DFT results

At the r2SCAN level, BaCu2Ga2Al (Cmcm) shows an elastic modulus c11 of 137 GPa, an elastic modulus c12 of 43.6 GPa, an elastic modulus c13 of 41.7 GPa, an elastic modulus c22 of 135 GPa, an elastic modulus c23 of 50.6 GPa and an elastic modulus c33 of 149 GPa.

According to r2SCAN+U, NiMn3Cr2(PO4)6 (No. 1) has a K/μ of 2.93, a longitudinal speed of sound of 7.84 km/s, a transverse speed of sound of 3.80 km/s, a Debye sound velocity v_D of 4.27 km/s, a Debye temperature T_D of 562 K and a κ_ph,min of 1.7 W/(m·K).

At the r2SCAN+rVV10 level, CsZnScTe2Se (No. 63) shows a Zn quadrupolar coupling constant C_Q (absolute value) of 5.10 MHz, a highest-frequency Zn NQR line of 1.51 MHz, an electric field gradient V_zz at Sc of 2.17 ×10²¹ V/m², an electric field gradient asymmetry η at the scandium nucleus of 0.38, a Sc quadrupolar coupling constant C_Q (absolute value) of 11.6 MHz and a highest-frequency Sc NQR line of 2.44 MHz.

According to r2SCAN, Ga2SnS4 (No. 66) has a formation energy of -0.7 eV/atom.

According to r2SCAN, AgPt2O6 (No. 162) has a ρ × λ (worst axis) of 36.0 ×10⁻¹⁶ Ω m².

According to r2SCAN, InGa5 (Cmmm) has an interband contribution to ε_2 at 3 eV of 5.0 and an interband contribution to ε_2 at 5 eV of 1.0.

At the r2SCAN level, Mn3Sn (Pm-3n) shows a formation energy of 0.0 eV/atom.

According to r2SCAN+rVV10, K3Bi2TiTe6 (No. 12) has an electron effective mass m_e* along the a direction of 0.42 m0, an electron mass parallel to the b-axis of 2.5 m0 and an out-of-plane (⊥ ab) electron effective mass m* of 15 m0.

According to r2SCAN+U, CeMn3Cr4O12 (No. 204) has a highest-frequency O NQR line of 1.09 MHz.

At the r2SCAN level, RhAuSn4 (No. 55) shows a Sn 5p electron count per atom (filled states) of 2.5 and an occupied Sn 5p band centre relative to E_F of -3.55 eV.

At the r2SCAN level, La2MgPt6B (R-3m) shows a La 5d PDOS at E_F (states/eV/La atom) of 0.37, a La 4f PDOS at E_F (states/eV/La atom) of 0.038, a Pt 5d PDOS at E_F (states/eV/Pt atom) of 0.12 and a B 2p PDOS at E_F (states/eV/B atom) of 0.25.

According to r2SCAN+rVV10 shifted to the HSE06 gap, CsBaZnBr5 (No. 15) has a long-wavelength refractive index of 1.70, an optical dielectric constant of 2.89, a refractive index at 589 nm of 1.73, a birefringence Δn at long wavelengths of 0.024, a birefringence Δn at 589 nm of 0.026 and an Abbe number of 33.

According to r2SCAN + SOC, Rh2CrGa (P4/mmm) has a magnetocrystalline anisotropy energy per unit volume of -0.91 MJ/m³ and a magnetocrystalline anisotropy (MCA) of -0.31 meV per magnetic atom.

At the r2SCAN+rVV10 level, K2Hg3Te2 (C2/m) shows an electron mass parallel to the b-axis of 0.16 m0, an electron effective mass along c of 0.21 m0 and an effective electron mass along a* of 0.61 m0.

At the r2SCAN+rVV10 level, KSeH (No. 11) shows a m*_DOS (electrons) of 0.38 m0, a CB effective density of states at 300 K of 5.8e+18 cm^-3, an E_CB2 − E_CB1 of 0.41 eV, a hole eff. mass of 1.5 m0, a density of states effective mass of holes of 1.8 m0 and a valence-band effective DOS at 300 K of 6.3e+19 cm^-3.

At the HSE06 level, RbCoZrS3 (No. 11) shows a computed bandgap of 1.1 eV.

At the r2SCAN level, RaAm(PO4)2 (No. 15) shows a formation energy of -2.9 eV/atom.

According to HSE06, Na4SrBr6 (No. 63) has a computed minimum vertical gap between the valence and conduction bands of 5.41 eV, a computed band-gap energy (incl. SOC) of 5.28 eV and a computed E_g^dir (with SOC) of 5.28 eV.

At the r2SCAN level, neptunium monocarbide (NpC) (No. 166) shows an electronic density of states N(E_F) with SO coupling of 0.88 per eV per atom.

At the r2SCAN level, La3Au2Si4 (No. 12) shows an elastic modulus c44 of 62.2 GPa, an elastic modulus c55 of 57.7 GPa, an elastic modulus c66 of 59.8 GPa, an elastic modulus c15 of -17.2 GPa, an elastic modulus c25 of -5.1 GPa and an elastic modulus c35 of -18.0 GPa.

According to r2SCAN+rVV10, RbYbI3 (No. 62) has a Rb 4p electron count per atom (filled states) of 6.0, an occupied Rb 4p band center relative to the valence band maximum of -12.91 eV, an Yb 5d electron count per atom (filled states) of 1.5, an Yb 4f electron count per atom (filled states) of 14, an occupied Yb 4f band center relative to the valence band maximum of -0.06 eV and an I 5p electron count per atom (filled states) of 5.4.

At the r2SCAN+rVV10 level, Tl3MgPu2S6 (No. 12) shows a Pu-site μ_spin magnitude (incl. SOC) of 4.19 μB and a total spin mag. moment incl. SO coupling of 8.70 μB per formula unit.

According to r2SCAN shifted to the HSE06 gap + SOC, C6H16Cl4N2Pb (P21/c) has a long-wavelength refractive index of 1.76, an optical dielectric constant of 3.08, a refractive index at 589 nm of 1.81, a birefringence Δn at long wavelengths of 0.043, a birefringence Δn at 589 nm of 0.060 and an Abbe number of 17.

According to HSE06, ordered FeAs0.5P1.5 (No. 6) has a computed bandgap of 1.3 eV.